Within LAK on r²SCAN geometries, an O atom (bonded to 1 In and 2 Ga at 1.85 to 2.09 Å) in a-InGaZnO4 (non-defective cell, melt-quench realization 7) (remark: such values missed their lab check; a learned potential made the glass) is found to have a ¹⁷O QCC (C_Q) of 6.72 MHz.